First-principles data

Tl3CrBrCl4 [P4/mbm]; r2SCAN+U+rVV10; mass density: 5.69 g/cm^3
InKBr2 [P21/m, monoclinic]; r2SCAN+rVV10; cell volume per atom: 33.2 Å³ per atom